DFT results

Task: estimate the r2SCAN + dilute-defect thermodynamics result for Si_Pt in orthorhombic platinum silicide (Pnma) (remark: not checked against measurements; the crystal distorts easily, so it may depend on the cell).
Answer: effective defect formation energy in the stoichiometric compound at low temperature 2.01 eV

Q: What does PBEsol + dilute-defect thermodynamics give for Os_Al in tetragonal Al3Os2 (I4/mmm) (Al site with multiplicity 2 and Wyckoff letter a) (remark: not checked against measurements)?
A: The effective defect formation energy in the stoichiometric compound at low temperature is 1.37 eV.

Q: What does PBEsol + dilute-defect thermodynamics give for Rh_i in orthorhombic Rh2Si (Pnma) (remark: not checked against measurements; a host atom left its site as it relaxed; may depend on the cell's size)?
A: The effective defect formation energy in the stoichiometric compound at low temperature is 4.51 eV.

Task: estimate the r2SCAN + dilute-defect thermodynamics result for Si_Ta in tetragonal ditantalum silicide (I4/mcm) (remark: not checked against measurements).
Answer: effective defect formation energy in the stoichiometric compound at low temperature 2.71 eV